Simulation summary

According to PBEsol ΔSCF on r2SCAN+rVV10 geometries, a surface W atom (bonded to 10 W, and to N of the adsorbate; level with the adsorbate-free surface's top heavy atom) beside intact adsorbed trisilylamine on adsorbate-free W (110) facet (adsorption density 0.88 nm⁻²) (remark: its lab check passed, but had no case like this; partly dissociated, with a bond stretched by over 18%; at best metastable, as a reacted form is lower) has an EB(W 4f7/2) (EF = 0, calibrated to one experimental line) of 31.30 eV and a W 4f7/2 chemical shift referenced to the substrate's own W 4f7/2 line of -0.09 eV.

At the HSE06 ΔSCF on r2SCAN+rVV10 geometries level, a surface F atom (bonded to Al of the adsorbate; 1.8 Å above the adsorbate-free surface's top heavy atom) beside reacted AlMe2(OiPr) (split into C4H10AlFO (with F from the slab, on F) and CH3 (on Si)) on β-Si3N4(0001) with 6.0 F and 6.0 NH per nm² (adsorption density 0.67 nm⁻²) (remark: its lab check passed, but had no case like this; other products may be lower) shows a F 1s core-electron binding energy (CEBE) from the adsorbate-free substrate's vacuum level on a scale anchored to one measured line of 690.15 eV.

According to DD-RSH-CAM, interstitial ruthenium in 4H-SiC (remark: a lower state may be missing; less sure for a partly filled d or f shell; this method missed its lab check) has a double donor level (+2/+1) above Ev of 2.21 eV, a double donor level (+2/+1) below Ec of 1.13 eV, a transition level (+1/-1) above Ev of 2.40 eV, a transition level (+1/-1) below Ec of 0.94 eV, a double acceptor level (-1/-2) above Ev of 2.59 eV and a double acceptor level (-1/-2) below Ec of 0.75 eV.

According to r2SCAN, the carbon-nitrogen pair (C(O)–N(O)) in monoclinic Ga₂O₃ (q = -1, 3-fold coordinated O site, host O–Ga bond lengths 1.84–1.94 Å) has a ⟨q_Bader⟩ over 2 O atoms at 3.7 Å from the defect centre of -1.31 e.

According to r2SCAN, an O atom (bonded to 3 In; 3.95 Å from the defect) at an O vacancy (charge +2; the missing O was bonded to 1 In and 2 Ga; nearest metals In at 2.2 Å, Ga at 2.2 Å, Ga at 2.3 Å, In at 3.4 Å and Zn at 3.4 Å) in amorphous In-Ga-Zn oxide (In:Ga:Zn = 2:3:1) (remark: not checked against measurements; a learned potential made the glass; without the cell's charged background, about 0.2 eV higher per unit of positive charge; with the core hole its sign may differ) has an O 1s binding energy shift without final-state effects, relative to the O average in the defect-free film of -0.27 eV and an initial-state oxygen 1s core-electron binding energy minus that of the same atom without the defect of -0.12 eV.

According to r2SCAN-D4/SMD//B3LYP-D4, NH₃-mediated Si–O bond scission in the SiO₂ model cluster Si(OH)₂F-OSi(OH)₃ in water (explicit solvation by 3 further H2O, 1 mol dm⁻³ etchant, by an associative mechanism) (remark: this method missed its lab check) has an Int3 adduct free energy vs. free reactants (25 °C) of 69.8 kJ mol⁻¹, a Gibbs free energy change at 25 °C on going from the separated reactants to transition state 4 (breaking of the Si-O bond) of 77.5 kJ mol⁻¹ and a G_rel of the product complex (25 °C, reference: infinitely separated reactants) of 20.0 kJ mol⁻¹.

At the harmonic transition-state theory on RPBE//rev-vdW-DF2 level, the decomposition of surface-bound SiHOH to surface-bound SiOH and hydrogen adatom on Mo(110) shows a log10(kf/s⁻¹) at 200 °C of 12.9, a log10(kf/s⁻¹) at 300 °C of 12.9, a log10(kf/s⁻¹) at 400 °C of 12.9 and a log10(k_rev/s⁻¹) at 300 °C, per site at unit coverages of 9.5.

According to HSE06 on r2SCAN geometries, a Ga atom (bonded to 4 O at 1.82 to 1.90 Å) in amorphous mixed oxide of indium, gallium and zinc in the atomic proportions 2:1:1 (undefected host, quenched structure no. 4) (remark: such values missed their lab check; a learned potential made the glass) has a ⁷¹Ga quadrupole coupling constant (C_Q) of 21.8 MHz.

At the RPBE-D3//r2SCAN+rVV10 level, acetylacetone (enol) adsorbed on α-cristobalite SiO2(101) with 4.9 Si-CH3 per nm² (molecular adsorption, coverage 0.61 nm⁻²) (remark: not checked against measurements; at best metastable, as a reacted form is lower in r2SCAN+rVV10) shows an electronic adsorption energy ΔE_ads, exothermic negative of -0.41 eV.

At the PBEsol on r2SCAN geometries level, Na_i at the I2 fault lying in the (0001) plane in AlN (space group P6₃mc, hexagonal) (q = +1) (remark: not checked against measurements) shows a minimum segregation energy over sites in the planar fault, for the side of the polar fault on which the defect has the lower energy, negative if bound to the fault of 1.304 eV and a minimum segregation energy over sites near the planar fault, for the side of the polar fault on which the defect has the lower energy, negative if bound to the fault of 0.012 eV.

According to RPBE//r2SCAN+rVV10, the etch step (*Si)SiCl3 → *SiCl + SiCl2(g) (SiCl2 leaving; once the site has reacted with 2 Cl2; Ge in place of one of the site's Si neighbours) on silicon (100)-(2×1) with a single chlorine on each dimer atom (surface area of 1.18 nm² per cell) (remark: not checked against measurements; includes the strain of a crowded layer) has a reaction energy to the separated products, at the best site found of -0.84 eV and an E_rxn to the adsorbed product state of 0.01 eV.

At the r2SCAN-D4//ωB97X-D3(BJ) level, the gas-phase dissociative ionization e⁻ + InH2(SMe) → InH2⁺ + SMe + 2 e⁻ (remark: not checked against measurements) shows an Eth (thermochemical, 0 K) of 9.79 eV.

According to r2SCAN, the aluminum-fluorine pair (Al(Sn)–F(O)) in tetragonal rutile SnO₂ (q = 0) (remark: such values missed their lab check, which had only other elements) has an initial-state Sn 3d core-level binding-energy shift relative to the perfect crystal, averaged over 2 atoms 3.0 Å from the defect center of 0.41 eV and an initial-state Sn 3d core-level binding-energy shift relative to the perfect crystal, averaged over 2 atoms 3.2 Å from the defect center of -0.03 eV.

At the LDA level, Mg and Zr co-doped wurtzite GaN (12.5% and 12.5% of cation sites, respectively) (zero stress, one Ga₃₆Mg₆Zr₆N₄₈ special quasirandom structure (SQS)) (remark: not checked against measurements) shows a longitudinal sound velocity v33^D of 7.11 km s⁻¹.

According to r2SCAN+rVV10, OH/chlorinated m-HfO₂(1̄11) with 2.3 terminal + 6.9 bridging Cl nm⁻² (molecular adsorption, coverage 0.76 nm⁻²) (remark: not checked against measurements; a bond of the surface opens) has an electronic adsorption energy ΔE_ads, exothermic negative of -2.03 eV.

At the PBE0-D3(BJ) level, gaseous ZnCl(Me-amd) (Me-amd: N,N'-dimethylacetamidinato) shows a Zn-Cl bond length (central atom to ligand) of 2.107 Å, a shortest center-to-ligand Zn-N distance of 1.993 Å, an upper end of the range of central Zn to ligand N distances of 1.998 Å, an intrinsic atomic orbital partial charge on the central zinc of 1.37 e and a net atomic charge of the central zinc atom by Bader partitioning of 1.16 e.